alpha-quartz SiO2 (space group P3221), As on Si's site next to As on Si's site, charge +1, spin 1/2, about C1 symmetry, nucleus: O with 2 As at 1.68 to 2.00 Å, 2.0 Å from the atom with the most spin / DD-PBE0 on HSE06 geometries (remark: this charge is never the stable one) / ¹⁷O isotropic hyperfine coupling constant: -160 MHz / anisotropic ¹⁷O hyperfine coupling constant b (A∥ = a + 2b): -43.7 MHz / ¹⁷O quadrupole coupling constant: -8.61 MHz / Voronoi spin population of the atom: 0.259 electrons
HfZrO₄ (HZO) (space group Pc), Ti substituting for Hf, polar orthorhombic phase, Hf and Zr in alternate (001) planes, charge -1, spin 1/2, about C1 symmetry, nucleus: O with 1 Ti at 2.03 Å and 2 Zr at 2.03 to 2.15 Å, 2.03 Å from the atom with the most spin / PBEsol on HSE06 geometries / ¹⁷O isotropic hyperfine coupling constant: 2.70 MHz / anisotropic ¹⁷O hyperfine coupling constant b (A∥ = a + 2b): -0.65 MHz / ¹⁷O quadrupole coupling constant: 1.27 MHz / Voronoi spin population of the atom: -0.003 electrons
monoclinic HfO2 (space group P21/c), C on O's site next to C on O's site, charge -1, spin 1/2, on the O site with 4 Hf at a mean 2.20 Å and the O site with 3 Hf at a mean 2.08 Å, about C1 symmetry, nucleus: O with 3 Hf at 2.02 to 2.14 Å, 2.97 Å from the atom with the most spin / r²SCAN on HSE06 geometries (remark: in a test radical the isotropic part was over 25% off the all-electron value) / ¹⁷O isotropic hyperfine coupling constant: -6.85 MHz / anisotropic ¹⁷O hyperfine coupling constant b (A∥ = a + 2b): -3.50 MHz
InGaZnO₄ (IGZO) (space group P2/m), complex formed by F substituting for O and an interstitial F atom, Ga and Zn ordered in rows, charge +2, spin 1, on the O site with 2 Ga and 2 Zn at a mean 1.99 Å, about C1 symmetry, nucleus: O with 1 Ga at 1.82 Å and 2 Zn at 2.10 to 2.13 Å, 5.79 Å from the atom with the most spin / DD-PBE0 on HSE06 geometries (remark: the defect's images may have set the spin's place) / ¹⁷O isotropic hyperfine coupling constant: -23.6 MHz / anisotropic ¹⁷O hyperfine coupling constant b (A∥ = a + 2b): -39.7 MHz / ¹⁷O quadrupole coupling constant: -7.24 MHz / Voronoi spin population of the atom: 0.491 electrons
C-type yttrium oxide, O self-interstitial, charge -1, spin 1/2, about C1 symmetry, nucleus: O with 4 Y at 2.26 to 2.46 Å and 1 O at 2.29 Å, part of the defect and with the most spin / DD-PBE0 on HSE06 geometries (remark: this charge is never the stable one) / ¹⁷O isotropic hyperfine coupling constant: -46.1 MHz / anisotropic ¹⁷O hyperfine coupling constant b (A∥ = a + 2b): -105 MHz / ¹⁷O quadrupole coupling constant: -12.9 MHz / Voronoi spin population of the atom: 0.679 electrons
θ-Al2O3 (space group C2/m), vacancy of Al next to a vacancy of O, charge +1, spin 1, on the Al site with 4 O at a mean 1.77 Å and the O site with 3 Al at a mean 1.83 Å, about C1 symmetry, nucleus: O with 2 Al at 1.89 to 1.90 Å, with the most spin / DFT-HSE06 / ¹⁷O isotropic hyperfine coupling constant: -23.3 MHz / anisotropic ¹⁷O hyperfine coupling constant b (A∥ = a + 2b): -66.8 MHz / ¹⁷O quadrupole coupling constant: -15.6 MHz / asymmetry parameter η: 0.23 / Voronoi spin population of the atom: 0.908 electrons / atomic s spin population ρs (PAW sphere): 0.013 electrons
Si₂N₂O (disilicon dinitride oxide) (space group Cmc2₁), Si vacancy, charge -3, spin 1/2, about C1 symmetry, nucleus: O with 2 Si at 1.61 to 1.67 Å, 2.73 Å from the atom with the most spin / r²SCAN on HSE06 geometries (remark: in a test radical the isotropic part was over 25% off the all-electron value) / ¹⁷O isotropic hyperfine coupling constant: -5.08 MHz / anisotropic ¹⁷O hyperfine coupling constant b (A∥ = a + 2b): -1.90 MHz
rutile titanium dioxide (space group P4₂/mnm), Fe substituting for Ti, charge +2, spin 2, about Cs symmetry, nucleus: O with 1 Fe at 1.90 Å and 2 Ti at 2.21 to 2.23 Å, 1.9 Å from the atom with the most spin / PBEsol on HSE06 geometries / ¹⁷O isotropic hyperfine coupling constant: -5.47 MHz / anisotropic ¹⁷O hyperfine coupling constant b (A∥ = a + 2b): -17.8 MHz / ¹⁷O quadrupole coupling constant: -3.18 MHz / Voronoi spin population of the atom: 0.479 electrons
zircon-type hafnium silicate, O vacancy, charge -3, spin 1/2, about Cs symmetry, nucleus: O with 1 Si at 1.78 Å and 2 Hf at 2.05 to 2.17 Å, 3.79 Å from the atom with the most spin, mean of 2 alike / r²SCAN on HSE06 geometries (remark: the state is in doubt; in a test radical the isotropic part was over 25% off the all-electron value) / ¹⁷O isotropic hyperfine coupling constant: -23.3 MHz / anisotropic ¹⁷O hyperfine coupling constant b (A∥ = a + 2b): -1.73 MHz
monoclinic zirconia (space group P2₁/c), As substituting for O, charge 0, spin 1/2, on the O site with 3 Zr at a mean 2.09 Å, about C1 symmetry, nucleus: O with 3 Zr at 2.03 to 2.29 Å, 2.62 Å from the atom with the most spin / DFT-HSE06 (remark: this charge is never the stable one) / ¹⁷O isotropic hyperfine coupling constant: -21.5 MHz / anisotropic ¹⁷O hyperfine coupling constant b (A∥ = a + 2b): -11.7 MHz / ¹⁷O quadrupole coupling constant: -0.55 MHz / asymmetry parameter η: 0.84 / Voronoi spin population of the atom: 0.076 electrons / atomic s spin population ρs (PAW sphere): 0.003 electrons
bixbyite indium oxide, complex formed by N substituting for O and an interstitial F atom, charge -1, spin 1/2, about C1 symmetry, nucleus: O with 4 In at 2.13 to 2.23 Å, 2.87 Å from the atom with the most spin / r²SCAN on HSE06 geometries (remark: a lower, rearranged state exists; in a test radical the isotropic part was over 25% off the all-electron value) / ¹⁷O isotropic hyperfine coupling constant: -10.6 MHz / anisotropic ¹⁷O hyperfine coupling constant b (A∥ = a + 2b): -8.04 MHz
β-gallium oxide (space group C2/m), interstitial N atom, charge +1, spin 1, about Cs symmetry, nucleus: O with 3 Ga at 1.84 to 1.94 Å, 3.4 Å from the atom with the most spin, mean of 2 alike / DFT-HSE06 / ¹⁷O isotropic hyperfine coupling constant: -3.92 MHz / anisotropic ¹⁷O hyperfine coupling constant b (A∥ = a + 2b): -1.38 MHz / ¹⁷O quadrupole coupling constant: 5.78 MHz / asymmetry parameter η: 0.42 / Voronoi spin population of the atom: 0.014 electrons / atomic s spin population ρs (PAW sphere): 0.001 electrons